Y2PtN2 (I4/mmm), neutral Pt interstitial, 25-atom cell / HSE06 hybrid DFT / D(E) averaged from about 0.4 eV below to about 0.4 eV above E_F: 0.044 states/eV per atom
La3InGe (Fmmm), Si substituting for In, 1 in 6 / DFT-LDA / D(E) averaged from about 0.4 eV below to about 0.4 eV above E_F: 0.891 states/eV per atom
titanium niobium oxide TiNbO4 (Pmma, no. 51) / r2SCAN+D3(BJ)-ATM / D(E) averaged from about 0.4 eV below to about 0.4 eV above E_F: 0.325 states/eV per atom / near-E_F spin polarization: 73.86 % / maximum atom-resolved spin moment: 0.327 Bohr magnetons
MgHfPt14 intermetallic (P4/mmm, no. 123), neutral Pt-site vacancy (site 5 of 5), 32-atom cell / optB88-vdW / D(E) averaged from about 0.4 eV below to about 0.4 eV above E_F: 1.053 states/eV per atom